Computed values

## HF-mediated Si–O bond scission in the SiO$_{2}$ model cluster Si(OH)F$_{2}$-OSiH$_{3}$ in water, 1 extra explicit H2O, 1 M etchant, associative mechanism
ωB97M-V/SMD//B3LYP-D4 results
remark: this method missed its lab check; a structure keeps a stray imaginary mode
electronic energy of the fourth saddle point (Si–O dissociation step) relative to the separated-reactant asymptote: -18.5 kJ/mol

## F⁻ attack, with NH$_{4}$⁺, on the Si-Si bond of SiF$_{2}$-Si in water, at an edge site of a ten-atom Si cluster capped with H that models a Si(100) surface, 3 extra explicit H2O, [preassociated etchant] = 1 M, associative mechanism
ωB97M-V/SMD//B3LYP-D4 results
remark: this method missed its lab check
electronic energy of the fourth transition state (hydrogen transfer) relative to the isolated reactants: -24.6 kJ/mol
electronic energy of the post-reaction complex with respect to the separated reactants: -178.5 kJ/mol

## Si-N bond-breaking step in wet etching of SiCN (modeled by the SiF$_{3}$-NHCH$_{3}$ cluster) by liquid water, associative mechanism, in pure water, 3 extra water molecules treated explicitly
ωB97M-V/SMD//B3LYP-D4 results
remark: this method missed its lab check
electronic energy of the fourth saddle point (Si–N dissociation step) relative to the separated-reactant asymptote: -59.8 kJ/mol
electronic energy of the post-reaction complex with respect to the separated reactants: -156.3 kJ/mol